Ag8CuF6 (P-1, triclinic)
functional: DFT-r2SCAN
plasma energy ħω_p: 3.35 eV
Fermi-surface rms average of vF: 6.57 ×10⁵ m/s
resistivity–mean free path product (ρλ): 31.7 ×10⁻¹⁶ Ω m²
min. plasma freq.: 1.79 eV
ωp,max: 4.02 eV
ρλ product along the best axis: 23.7 ×10⁻¹⁶ Ω m²